First-principles data

At the LAK ΔSCF on r2SCAN geometries level, an Al atom (bonded to 4 O at 1.76 to 2.04 Å and 1 N at 1.85 Å; bonded to the added N; 2.6 Å into the amorphous Al2O3 from the electrode's outer plane) at N on O's site (1.0 Å outside the electrode's outer plane) in a stack of sandwich of non-crystalline Al2O3 between molybdenum (110) slabs enriched in oxygen by 6.2 atoms per nm² (remark: atoms' shifts narrowly missed their lab check; one small model of the interface; the stack has a lower, rebuilt form; includes a wider rearrangement of the stack; atoms move off their sites; the oxide's binding energies are probably too high) shows an Al 2p CEBE (zero at EF, scale calibrated to one measured line) of 74.25 eV. According to r2SCAN ΔSCF, an Al atom (bonded to 8 Ti at 2.63 to 2.84 Å and 1 Nb at 2.65 Å; bonded to the added Nb; 0.3 Å into the electrode from the electrode's outer plane) at Nb on Hf's site (2.2 Å into the monoclinic HfO2(001) from the electrode's outer plane) in a stack of Ti3AlC–monoclinic HfO2–Ti3AlC junction with all three layers (001)-oriented (remark: atoms' shifts narrowly missed their lab check; one small model of the interface; the stack's own moments are left out) has an Al 2p CEBE (zero at EF, scale calibrated to one measured line) of 71.32 eV.